Calculated properties

Fe4Co6NiPd5 (P-1) by DFT-PBEsol → E_f 0.1 eV per atom
Zn₄Be₃Te₇ (R3m) by SCAN (remark: doubtful: it includes the strain energy of another functional's geometry) → E_f -0.4 eV per atom
Al₂Y₆O (Fm3̄m) by DFT (LDA) (remark: doubtful: it includes the strain energy of another functional's geometry) → E_f -0.9 eV per atom
LaCr2P2 (I4/mmm) by DFT-r2SCAN (remark: doubtful) → E_f -0.9 eV per atom
Ti4CN2 (P1) by DFT-r2SCAN (remark: doubtful) → E_f -1.5 eV per atom
Sn₄Ag₉Au₃ (P3m1) by optB88-vdW (remark: doubtful: it includes the strain energy of another functional's geometry) → E_f 0.2 eV per atom
TiHf₃Sr₄O₁₁ (Pm) by DFT-r2SCAN → E_f -3.4 eV per atom
PdY₂Ge₂ (P4/mbm) by DFT-r2SCAN → E_f -1.0 eV per atom
InAuSb (F4̄3m) by DFT (LDA) (remark: doubtful: it includes the strain energy of another functional's geometry) → E_f -0.1 eV per atom
AuCa₂Sr (P4mm) by DFT (LDA) (remark: doubtful: it includes the strain energy of another functional's geometry) → E_f -0.4 eV per atom
Ga₅InP₆ (Pmm2) by DFT-HSE06 → E_f -0.5 eV per atom
Sn₃RhCa₃ (C2/m) by DFT-HSE06 (remark: doubtful: it includes the strain energy of another functional's geometry) → E_f -0.7 eV per atom